Within DFT (r2SCAN), Y3AsOS2 (C2/m) is found to have an E_form of -2.5 eV atom⁻¹.
BaSrCuAsO (P-1, #2) was studied in hybrid DFT (HSE06) (remark: doubtful: a label or description may not fit the structure that was computed), where its total energy with respect to the Pm configuration with 57% unlike-atom pairs equals 3.946 meV/atom.
Within DFT (r2SCAN), VRh (Pmma, #51) is found to have an E_form of -0.4 eV atom⁻¹.
Ca2NdRuO6 (Fm-3m, #225) was studied in SevenNet-l3i5 (machine-learned potential), where its volume equals 15 Å³/atom.
Within SevenNet-0 (machine-learned potential), MnPt4Ni5 (P4/m, #83) is found to have a G_H of 64.03 GPa, a polycrystalline Young's modulus (Hill) of 173.2 GPa, a stiffness matrix element C11 of 260.3 GPa, a stiffness matrix element C12 of 144.4 GPa, a stiffness matrix element C13 of 170.5 GPa and a stiffness matrix element C33 of 277.2 GPa.
W2FePt9 (P4/mmm, #123) was studied in DFT-PBEsol, where its bulk modulus K equals 284 GPa.
NiAs-type NbS (P63/mmc) (+1.5% uniaxial strain along [1-100]) was studied in hybrid DFT (HSE06), where its mean density of states in a window of roughly ±0.2 eV centred on E_F equals 0.533 states/eV per atom, its average v_F equals 6.642 10⁵ m/s, its E(ε) − E(0) equals 1.824 meV/atom and its uniaxial stress σ (positive in tension) equals 2.864 GPa.
Within HISS, Ba2MnTeO6 (I4/mmm, #139) (remark: not the ground state) is found to have a magnetic moment of 0.5 μ_B/atom.
Fe2Pt6CuAg (Cm, #8) was studied in WC, where its magnetic moment equals 0.8 μ_B/atom.
Within DFT-PBEsol, FePt2Ga (I4/mmm, #139) (+2% uniaxial deformation along [001]) (remark: doubtful: differences from other cells or methods may come from unequal k-meshes, smearings or other settings) is found to have a MAE (positive for easy axis) of -0.612 meV/atom and an E_MCA/V (easy axis positive) of -6.996 MJ/m³.
CdPbHg4Se2Te4 (C2, #5) was studied in hybrid DFT (HSE06), where its computed minimum direct band gap equals 1.935 eV and its directional harmonic mean hole mass ⟨1/m_h*⟩⁻¹ equals 1.358 mₑ.
karrooite (magnesium dititanate) (+5.4% shear, axes [010] and [100]) was studied in DFT (r2SCAN), where its E(ε) − E(0) equals 5.722 meV/atom and its shearing stress (τ) equals 2.995 GPa.
W2Co3PtNi2 (Pmm2, #25) (at the lattice parameters of Fe2Co3PtNi2) was studied in MACE-MPA-0 (machine-learned potential), where its bulk modulus K equals 313 GPa.
Within DFT-PBEsol, MnAl2 (P4/mmm, #123) is found to have a volume of 16 Å³/atom.
MgCu2O3 (Pmmn) (+0.5% uniaxial strain along [100]) was studied in optPBE-vdW (remark: doubtful: the average over energy may be far from the value at the Fermi level itself, and can even change the other way), where its mean density of states in a window of roughly ±0.4 eV centred on E_F equals 0.388 states/eV per atom.
BaCd3O4 (Cmmm, #65) was studied in DFT (r2SCAN), where its E_form equals -1.4 eV atom⁻¹.
Within DFT (r2SCAN), L12 TaCo3 (Pm-3m) (-3% uniaxial strain along [111]) is found to have a lattice constant a of 3.584 Å, a density of 12.91 g/cm^3, a mean NN distance of 2.503 Å, a minimum distance from Ta to its nearest neighbors of 2.503 Å, a first-shell Ta bond distance (max.) of 2.566 Å and an average lateral strain of 0.715 %. In the lab, unstrained TaCo3 (α cP4, Pm-3m) shows a = 3.61 Å. In the lab, unstrained TaCo3 (α, Cu3Au type, Pm-3m) shows a density of 12.25 g/cm³ (X-ray density, metastable phase, X-ray diffraction).
Li3AsO4 (P-43n) was studied in LAK, where its energy at which optical absorption first reaches 10 per micrometre equals 6.005 eV, its 589 nm reflectivity equals 6.712 %, its real part of the complex refractive index at 589 nm equals 1.699, its extinction coefficient at 589 nm equals 0.000, its real part of the complex refractive index at 193 nm equals 2.056 and its extinction coefficient at 193 nm equals 0.264.
C6H11NO2 (P-1, #2) (+1% uniaxial deformation along [010]) was studied in PET-MAD-S 1.6+D3(BJ) (machine-learned potential) (remark: doubtful: a label or description may not fit the structure that was computed), where its uniaxial stress σ (positive in tension) equals 0.062 GPa.
Zn4SeTe2S (Cm) (+0.8% uniaxial strain along [001]) was studied in SG4, where its computed minimum direct band gap equals 0.864 eV.
Within DFT-PBEsol, Fe8Sn (I4/mmm) is found to have an E_form of 0.1 eV atom⁻¹.
Ca2Au4GaGe3 (P-4m2) was studied in AM05 (remark: doubtful: the average over energy may be far from the value at the Fermi level itself, and can even change the other way), where its mean density of states in a window of roughly ±0.2 eV centred on E_F equals 0.393 states/eV per atom.
Ag2HgSnSTe3 (Cm) (+1.6% biaxial strain in the (010) plane) was studied in OFR2, where its volume equals 31 Å³/atom.
Pb2SiS4 (P21/m) was studied in MS-B86bl, where its E_form equals -0.5 eV atom⁻¹.
Within DFT (r2SCAN), Ta3WTi2C6 (P-3m1, #164) (+0.5% uniaxial deformation along [11-20]) is found to have a mean density of states in a window of roughly ±0.4 eV centred on E_F of 0.317 states/eV per atom, an E(ε) − E(0) of 0.438 meV/atom and a uniaxial stress σ (positive in tension) of 2.488 GPa.
Sc3In5 (Cmmm, #65) was studied in hybrid DFT (HSE06), where its mean density of states in a window of roughly ±0.2 eV centred on E_F equals 0.455 states/eV per atom, its G_H equals 37.72 GPa, its polycrystalline Young's modulus (Hill) equals 95.55 GPa, its polycrystalline Poisson's ratio ν (Hill average) equals 0.267, its isotropic aggregate V_P equals 4.270 km s⁻¹ and its aggregate shear-wave velocity V_S equals 2.408 km s⁻¹.
Within HSE12, ordered Zr0.75Ti0.25As (P3m1, #156) is found to have a computed electronic band gap of 0.0 eV.
TaCr6Ge6 (P6/mmm, #191) was studied in PET-OMat-S (machine-learned potential), where its E_form equals -0.1 eV atom⁻¹.
Mg5BeNiS8 (Immm, #71) was studied in DFT-PBEsol, where its frequency of the lowest Γ-point optical mode (negative values denote imaginary frequencies) equals -191.5 cm⁻¹.
TiSSe (I212121, #24) (+2% uniaxial deformation along [010]) was studied in GFN1-xTB (tight binding) (remark: doubtful: it relaxed to a cell whose proportions differ from the given one's by over 8%), where its directional harmonic mean hole mass ⟨1/m_h*⟩⁻¹ equals 3.236 mₑ, its E(ε) − E(0) equals 0.357 meV/atom and its uniaxial stress σ (positive in tension) equals 0.242 GPa.
CoNiCu2 (P-6m2) was studied in hybrid DFT (HSE06), where its magnetic moment equals 0.7 μ_B/atom.
Within OFR2, Nb2B3 (Cmcm, #63) (remark: doubtful: it includes the strain energy of another functional's geometry) is found to have an E_form of -0.8 eV atom⁻¹.